We ran r²SCAN+rVV10 on MgRhBi in F-43m and found that its bulk modulus is 95 GPa.

We ran r2SCAN on tetragonal ReTa3C2 in P4mm and found that its bulk modulus is 296 GPa.

When rhombohedral Co2Si3Te3 in R-3 is calculated with r2SCAN, the bulk modulus is 101 GPa.

We ran r2SCAN on triclinic Al6Ga2Fe3 in P-1 and found that its bulk modulus is 106 GPa.

When tetragonal IrOs2Si4 in I41/a is calculated with r2SCAN, the bulk modulus is 216 GPa.

We ran r²SCAN+U on tetragonal CoCsO2 in I-42d and found that its bulk modulus is 61 GPa.

We ran r2SCAN on monoclinic SrSbO3 in P21/c and found that its bulk modulus is 139 GPa.

We ran r2SCAN on cubic Fe3Ge4Sb3 in Im-3m and found that its bulk modulus is 66 GPa.

We ran PBEsol on tetragonal Nb5P3 in I4/mcm and found that its bulk modulus is 221 GPa.

When tetragonal ordered Mg0.75Hg0.25Po in I-42m is calculated with r²SCAN+rVV10, the bulk modulus is 34 GPa.

We ran r2SCAN on tetragonal Sn5HgIr4TaSc4Li5 in I-4 and found that its bulk modulus is 119 GPa.

We ran r2SCAN on rhombohedral RhCo3O6 in R3 and found that its bulk modulus is 272 GPa.